{"compound": "BN", "space_group": "F-43m", "system": "Be on B's site next to a vacancy of N, charge +1, spin 1/2, about C3v symmetry, nucleus: B with 4 N at 1.55 to 1.61 Å, 2.4 Å from the atom with the most spin, mean of 3 alike", "method": "HSE06", "remark": "in a test radical the isotropic part was over 25% off the all-electron value", "isotropic hyperfine parameter a for ¹¹B [MHz]": 4.09, "¹¹B anisotropic hyperfine constant b (A∥ = a + 2b) [MHz]": 0.82}